aluminum nitride (AlN), complex of the Al vacancy and Be replacing Al, charge -1, spin 3/2, about Cs symmetry, nucleus: Al with 4 N at 1.87 to 1.91 Å, 3.67 Å from the atom with the most spin, mean of 2 alike by DD-PBE0 on HSE06 geometries (remark: a state with opposed spins is lower; the ground state is unsure; the isotropic part lacks core polarization) -> isotropic hyperfine parameter a for ²⁷Al -8.73 MHz, axial part b of the aluminum-27 hyperfine interaction (A∥ = A<sub>iso</sub> + 2b) 0.35 MHz
α-Al2O3 [R-3c], Ca on Al's site next to Zr on Al's site, charge -1, spin 1/2, about C3 symmetry, nucleus: Al with 6 O at 1.84 to 2.01 Å, 3.53 Å from the atom with the most spin, mean of 3 alike by HSE06 (remark: the isotropic part lacks core polarization) -> isotropic hyperfine parameter a for ²⁷Al 3.95 MHz, axial part b of the aluminum-27 hyperfine interaction (A∥ = A<sub>iso</sub> + 2b) 0.60 MHz